Computed values

gaseous IrI4 (name: iridium tetraiodide) was studied in ωB97X-D3(BJ), where its shortest distance from the central iridium atom to a ligand iodine atom equals 2.478 Å, its longest Ir–I distance from the central atom to a ligand equals 2.508 Å, its smallest I–Ir–I bond angle equals 100 ° and its maximum bond angle θ(I-Ir-I) equals 143 °.